First-principles data

crystal & system & theory & remark & mean linear lattice strain if the cell were freed [%] & linear lattice strain per dopant density [Å³] & computed change in the band gap from the dopants' lattice strain alone [eV] \\
\hline
bulk SiGe (F-43m) in which 3.12% of the silicon sites are occupied by indium (impurity density 7.3×10²⁰ cm⁻³) & periodically doped ordered alloy, neutral impurities, r2SCAN cell parameters from before doping & r²SCAN & not checked against measurements & 0.295 & 4.03 & 0.014 \\